Computed values

At the optB88-vdW level, a (110) film of Hf2Au (about 9 Å thick) shows a work function of 3.58 eV.
At the DFT-PBE level, a neutral oxygen vacancy defect (site 1 of 4) in AgFeMo2O8 in P2 (supercell size: 24 atoms) (remark: not the ground state) shows a net spin moment of the cell of 8 μB and a largest spin moment on one atom of 3.353 μB.
According to DFT-PBEsol, ordered Mg0.5Zn0.5Al2O4 in F-43m has a lattice constant a of 8.102 Å, a density of 4.067 g/cm³, a mean distance to the nearest neighbour of 1.923 Å and a mean distance from Al to its 6 nearest neighbours of 1.920 Å.
At the MACE-MPA-0 (machine-learned potential) level, MgZn4S3O2 in Imm2 shows a transverse speed of sound in a polycrystal of 2.838 km/s and an elastic Debye temperature of 368.7 K.
At the PBE+D3(BJ) level, a nanosheet of Sb2OTe2 in C2/m (1 ML) shows a hole mass (harmonic mean over directions) of 0.481 m_e.
According to DFT-PBEsol, VTaC2 (10-10) in R-3m (film 5.3 angstroms in thickness) has a work function of 4.36 eV.
At the DFT-r2SCAN level, Ni3Sn4 (110) in C2/m (film 3.8 angstroms in thickness) shows a density of states within about 0.2 eV of the Fermi level of 0.693 states/eV per atom.
At the BLYP level, Zn6S5Se in P3m1 shows a calculated widest gap near the Fermi level of 1.659 eV and a calculated gap between filled and empty levels of 1.659 eV.